PBEsol run on PtNi3SiGe3 (Pm), -3.6% biaxial strain in the (001) plane, other dimensions held finished: calculated band gap = 0.0 eV
r2SCAN+D3(BJ)-ATM run on ordered MoSeTe₀.₂₅S₀.₇₅ (Cm) (remark: doubtful: it includes the strain energy of another functional's geometry) finished: formation energy = -0.8 eV per atom
PBEsol run on NiPd (P-6m2) finished: elastic constant C13 = 153.8 GPa, elastic constant C33 = 321.1 GPa, elastic constant C44 = 52.67 GPa, largest spin moment on one atom = 0.803 μB, Drude plasma energy (mean over directions) = 6.041 eV, Drude plasma energy (in the basal plane) = 6.026 eV
SevenNet-l3i5 (machine-learned potential) run on In₃P₂As (P3m1), -1% equibiaxial strain in (0001) finished: volume = 27 Å³ per atom